With LDA, we obtain for ZrRhCuSi2 (I-4m2) a mean density of states in a window of roughly ±0.2 eV centred on EF of 0.510 states/eV per atom.
Calculations on beta-Bi2Ti4O11 with HSE06 yield a theoretical E_gap of 3.57 eV. Experiment gives Bi2Ti4O11 (monoclinic, C2/c) an optical gap of 3.24 eV (powder, UV-Vis diffuse reflectance).